DFT results

At the rev-vdW-DF2 level, the reaction MoO(acac)2(OH)* → MoO2(acac)2* + H* on Mo(321) (acac: acetylacetonate) (remark: this method missed its lab check) shows a reaction barrier measured from the adsorbed reactant of 0.80 eV. At the RPBE//rev-vdW-DF2 level, the reaction Al(N(CH3)2)2(CH3)* → Al(N(CH3)2)2* + CH3* on Al-terminated Al3Ti(110) shows a reaction barrier measured from the adsorbed reactant of 0.68 eV and an ETS relative to the gas-phase reactant of -0.42 eV. According to optB88-vdW//rev-vdW-DF2, the cleavage of adsorbed CHCHCCHC into adsorbed CHCCCHC and one H adatom on the Si-terminated (021) face of TiSi₂ in the C49 structure (lattice constants ordered a < c < b) (remark: the same calculation in rev-vdW-DF2 missed its lab check; the saddle has no imaginary mode on a rigid slab) has a reaction barrier measured from the adsorbed reactant of 1.93 eV. At the RPBE//rev-vdW-DF2 level, the dissociation of adsorbed AlH₂(CH₃O) into adsorbed AlH₂ and CH₃O on the Al-terminated Al₃Ta(110) surface (remark: the top lies below the separated reactants or products) shows a reaction barrier measured from the adsorbed reactant of 0.52 eV and an ETS relative to the gas-phase reactant of -1.32 eV. At the r²SCAN+rVV10//rev-vdW-DF2 level, SiCl₂F* → SiCl₂* + F* on the Si-terminated tetragonal WSi₂(112) surface (remark: the same calculation in rev-vdW-DF2 missed its lab check) shows a reaction barrier measured from the adsorbed reactant of 0.96 eV. At the rev-vdW-DF2 level, the H-elimination step cyclo[CH₂CH₂CH₂CH₂CH₂]* → cyclo[CH₂CH₂CH₂CH₂CH]* + H* on a TiN(100) slab with N/Ti termination (remark: this method missed its lab check) shows a reaction barrier measured from the adsorbed reactant of 1.38 eV and an ETS relative to the gas-phase reactant of 0.92 eV. At the RPBE//rev-vdW-DF2 level, CCO* → C2* + O* on Rh(111) precovered with 7.9 O/nm² (in-plane cell area 1.01 nm²) (remark: the layer rearranges into a higher form than its reference, and a lower one may exist; the search may have missed a lower arrangement of the layer) shows a reaction barrier measured from the adsorbed reactant of 4.04 eV, a reverse barrier referenced to the products adsorbed separately of 0.78 eV and a ΔΔE_TS (covered − clean, each vs. gas phase) of 2.14 eV. According to r²SCAN+rVV10//rev-vdW-DF2, CH₃CH₂CH₂(ads) → CH₃CHCH₂(ads) + H(ads) on Si-terminated RhSi(011) (MnP type, axes b < a < c) (remark: the same calculation in rev-vdW-DF2 missed its lab check) has a reaction barrier measured from the adsorbed reactant of 1.31 eV. At the optB88-vdW//rev-vdW-DF2 level, the reaction Al(CH3CH(CH3)O)* → Al* + CH3CH(CH3)O* on Al-terminated γ-TiAl(110) (remark: the same calculation in rev-vdW-DF2 missed its lab check; the saddle has no imaginary mode on a rigid slab) shows a reaction barrier measured from the adsorbed reactant of 0.72 eV. According to rev-vdW-DF2, CH₂CH(a) → CH₂(a) + CH(a) on the nickel (111) surface (remark: this method missed its lab check) has a reaction barrier measured from the adsorbed reactant of 0.77 eV. At the r²SCAN+rVV10//rev-vdW-DF2 level, splitting of chemisorbed CHOH into adsorbed HCO and a hydrogen adatom on Si-terminated NiSi₂(111) (remark: the same calculation in rev-vdW-DF2 missed its lab check) shows a reaction barrier measured from the adsorbed reactant of 0.46 eV. At the optB88-vdW//rev-vdW-DF2 level, CO* dissociation to C* and O* on the Ru(0001) surface in the presence of preadsorbed oxygen (11.8 atoms/nm²) (in-plane cell area 1.02 nm²) (remark: the same calculation in rev-vdW-DF2 missed its lab check on clean surfaces' barriers) shows a reaction barrier measured from the adsorbed reactant of 4.02 eV, a reverse barrier referenced to the products adsorbed separately of 1.68 eV, an ETS relative to the gas-phase reactant of 2.40 eV and a ΔΔE_TS (covered − clean, each vs. gas phase) of 2.26 eV. According to r²SCAN+rVV10//rev-vdW-DF2, CHCCHCHC(a) → CCHCHC(a) + CH(a) on the cobalt (0001) surface (remark: the same calculation in rev-vdW-DF2 missed its lab check; its magnetic state may differ from rev-vdW-DF2's) has a reaction barrier measured from the adsorbed reactant of 1.39 eV. At the r²SCAN+rVV10//rev-vdW-DF2 level, the reaction Al(C2H5)F* → Al(C2H5)* + F* on Al-terminated RuAl(100) (remark: the same calculation in rev-vdW-DF2 missed its lab check) shows a reaction barrier measured from the adsorbed reactant of 1.11 eV. According to r²SCAN+rVV10//rev-vdW-DF2, the reaction AlH(N(CH3)3)* → Al(N(CH3)3)* + H* on Al-terminated θ-CuAl2(001) (remark: the same calculation in rev-vdW-DF2 missed its lab check; the surface itself rearranges) has a reaction barrier measured from the adsorbed reactant of 0.51 eV. According to optB88-vdW//rev-vdW-DF2, the reaction CH3OH* → CH2OH* + H* on Ir(211) (remark: the same calculation in rev-vdW-DF2 missed its lab check) has a reaction barrier measured from the adsorbed reactant of 0.56 eV and an ETS relative to the gas-phase reactant of -0.37 eV. According to r²SCAN+rVV10//rev-vdW-DF2, cleavage of SiH₃SiHSiH₃* into SiH₃SiH* and SiH₃* on PtSi(011) terminated by Si (axis convention b < a < c) (remark: the same calculation in rev-vdW-DF2 missed its lab check; an earlier saddle may be higher) has a reaction barrier measured from the adsorbed reactant of 0.74 eV. According to RPBE//rev-vdW-DF2, the surface dissociation step CH₃N* + * → CH₂N* + H* on Al/Co-terminated CoAl(110) has a reaction barrier measured from the adsorbed reactant of 0.51 eV. At the r²SCAN+rVV10//rev-vdW-DF2 level, splitting of chemisorbed HCO into adsorbed CO and a hydrogen adatom on Si-terminated NbSi₂(101̄2) (remark: the same calculation in rev-vdW-DF2 missed its lab check; the surface itself rearranges) shows a reaction barrier measured from the adsorbed reactant of 1.22 eV. According to rev-vdW-DF2, the reaction H2* → 2 H* on Si-terminated ZrSi2(021) (axes c < a < b) (remark: this method missed its lab check) has a reaction barrier measured from the adsorbed reactant of 0.32 eV and an ETS relative to the gas-phase reactant of 0.18 eV. At the optB88-vdW//rev-vdW-DF2 level, the reaction MoH2Cp2* → MoHCp2* + H* on Si-terminated hexagonal MoSi2(10-11) (remark: the same calculation in rev-vdW-DF2 missed its lab check) shows a reaction barrier measured from the adsorbed reactant of 0.30 eV and an ETS relative to the gas-phase reactant of -1.04 eV. At the RPBE//rev-vdW-DF2 level, the reaction CH₂NC(CH₃)NC* → CH₃CNCH₂* + CN* on Ni-terminated δ-Ni₂Si(100) (axes b < a < c) shows a reaction barrier measured from the adsorbed reactant of 0.72 eV. At the RPBE//rev-vdW-DF2 level, the reaction Mo(N(CH3)2)(NH3)* → Mo(HN(CH3)2)(NH2)* on Mo/N-terminated β-Mo2N(001) shows a reaction barrier measured from the adsorbed reactant of 1.15 eV. According to optB88-vdW//rev-vdW-DF2, the surface dissociation step Hf(NH)Br₂* + * → Hf(NH)Br* + Br* on Hf/N-terminated HfN(100) (remark: the same calculation in rev-vdW-DF2 missed its lab check; the program warned about an electronic state) has a reaction barrier measured from the adsorbed reactant of 0.34 eV.